| formula | case | functional | remark | result |
|---|---|---|---|---|
| SiO2 (amorphous, F coverage 4.1 nm⁻²) | etch step (*O)2SiF2 + HF(g) + HF(g) → (*O)SiF3 + *OH + HF(g) (HF breaking the Si-O back bond, with a second HF as the proton's relay), Si site with initial bond lengths Si-F 1.56, 1.58 Å and Si-O 1.60, 1.61 Å, breaking the 1.61 Å bond, 1.45 nm² cell | rev-vdW-DF2//r2SCAN+rVV10 | r2SCAN+rVV10 missed its lab check on barriers; a lower adsorbed state, with the proton already passed, may exist; one patch of a glass that a learned potential made; one site of one small amorphous model; the surface is metastable, as it has a lower form | activation barrier (from the adsorbed state) 0.67 eV; overall barrier (largest rise from any state to a later one, desorption included) 0.67 eV |
| H/Si(100)-(2×1) with H-Si-Si-H dimers | etch step H2O2(g) → H2O (near the surface, with no covalent bond to it) + O (on the site's own Si and its neighbour Si), with the surface's Si-Si parted (the first reaction of H2O2 near the Si-O back bond of (*O)(*Si)(*SiH)SiH; O inserted in one of its back bonds), computational cell spanning 1.18 nm² in the surface plane | r2SCAN+rVV10 | this method missed its lab check on barriers; another bond may react more easily | activation barrier (from the adsorbed state) 0.52 eV; transition-state energy (relative to the separated reactants) 0.14 eV; reverse barrier 5.96 eV; overall barrier (largest rise from any state to a later one) 0.52 eV |